{"compound": "rhombohedral vanadium ruthenium silicide V3Ru4Si", "space_group": "#166", "method": "r2SCAN", "atomic volume [Å^3/atom]": 13.1}
{"compound": "Nb2NiGe", "space_group": "P21/m", "method": "r2SCAN", "atomic volume [Å^3/atom]": 15.5}
{"compound": "orthorhombic yttrium palladium phosphide YPdP", "space_group": "#62", "method": "r2SCAN", "atomic volume [Å^3/atom]": 17.9}
{"compound": "Cs2BeH4", "space_group": "Pnma", "method": "r2SCAN", "atomic volume [Å^3/atom]": 19.4}
{"compound": "hexagonal Ge2PRu3Sc3", "space_group": "#189", "method": "r2SCAN", "atomic volume [Å^3/atom]": 15.7}
{"compound": "CaIrSiN", "space_group": "P4/nmm", "method": "r2SCAN", "atomic volume [Å^3/atom]": 15.9}
{"compound": "monoclinic Y-Fe-Ga compound Y8FeGa2", "space_group": "#12", "method": "r2SCAN", "atomic volume [Å^3/atom]": 27.0}
{"compound": "cubic Dy-Rh-Zn compound DyRh2Zn20", "space_group": "#227", "method": "r2SCAN", "atomic volume [Å^3/atom]": 15.0}
{"compound": "orthorhombic AuBaSe2TeY", "space_group": "#63", "method": "r2SCAN+rVV10", "atomic volume [Å^3/atom]": 28.8}
{"compound": "rhombohedral Ca-Mg-Ga compound Ca2Mg3Ga", "space_group": "#166", "method": "r2SCAN", "atomic volume [Å^3/atom]": 25.7}
{"compound": "hexagonal Nd-Zn-Sn compound NdZnSn", "space_group": "#194", "method": "r2SCAN", "atomic volume [Å^3/atom]": 24.8}
{"compound": "tetragonal calcium cobalt palladium nitride Ca2CoPdN", "space_group": "#123", "method": "r2SCAN", "atomic volume [Å^3/atom]": 17.6}